Calculated properties

compound, case, method, remark, passivation reaction energy (negative if exothermic) exchanging atoms with α-rhombohedral B and Si (Fermi level at mid-gap of Si) [eV]
a Si dangling bond (backed by two N and one O) with B in place of the Si near the interface of Si2N2O on Si(001), 3.5 Å into the amorphous Si2N2O from interface 1, r2SCAN, one site in one model; not checked against measurements, -0.83